Within LAK on r2SCAN geometries, a Zn atom (bonded to 4 O at 1.89 to 2.02 Å) in amorphous InGaZnO4 of low density (5.53 g/cm³) (defect-free, quenched sample 8) (remark: such values missed their lab check; a learned potential made the glass) is found to have a nuclear quadrupole coupling constant C_Q of ⁶⁷Zn of -21.0 MHz.